Simulation summary

At the vdW-DF-cx level, Mn1 P2 Se2 (P-3m1, #164) shows a ΔHf of 0.11 eV/atom.

At the r2SCAN-L level, Ag3 Al1 F8 (C222, #21) (remark: doubtful: it includes the strain energy of another functional's geometry) shows a ΔHf of -1.99 eV/atom.

At the N12 level, Li1 Nb1 Pt1 Zn1 (F-43m, #216) shows a ΔHf of -0.41 eV/atom.

At the DFT-PBEsol level, C2 Cr2 Ta1 Ti1 (P63/mmc, #194) shows a ΔHf of -0.32 eV/atom.

According to BEEF-vdW, Y2WCo2 (Immm) has a ΔHf of -0.07 eV/atom.

At the MACE-MPA-0+D3(BJ) (machine-learned potential) level, Cu1 S2 Sc1 (R-3m, #166) shows a ΔHf of -1.25 eV/atom.

Experiment gives C1 Cs1 N1 (Pm-3m) a formation enthalpy of -27 kcal/mol (298 K). At the PET-OMat-S (machine-learned potential) level, C1 Cs1 N1 (R3m, #160) shows a ΔHf of -0.33 eV/atom.

According to r2SCAN+rVV10, VTe2 (P63mc) has a ΔHf of -0.43 eV/atom.

According to DFT-r2SCAN, Ca1 O6 Ta2 (P4/mmm, #123) has a ΔHf of -3.26 eV/atom.

According to DFT-HSE06, tetragonal zircon BiVO4 (remark: doubtful: it includes the strain energy of another functional's geometry) has a ΔHf of -2.02 eV/atom.

At the TM level, CrFeIr2 (Pmmm) (remark: doubtful: it relaxed to a cell whose proportions differ from the given one's by over 8%) shows a ΔHf of -0.12 eV/atom.

According to DFT-PBEsol, Cu2 O4 Si1 Zn1 (C2/m, #12) has a ΔHf of -1.51 eV/atom.

At the PET-OMat-S (machine-learned potential) level, NiPt2 (Cmmm) shows a ΔHf of -0.07 eV/atom.

At the MACE-MPA-0 (machine-learned potential) level, Co2 Pd1 Se4 (P1, #1) (P1 order) shows a ΔHf of -0.26 eV/atom.

According to MACE-MPA-0 (machine-learned potential), Al1 La1 Ru1 (C2/m, #12) has a ΔHf of -0.48 eV/atom.

According to MACE-MPA-0 (machine-learned potential), Cr3Ge (Fm-3m) has a ΔHf of 0.06 eV/atom.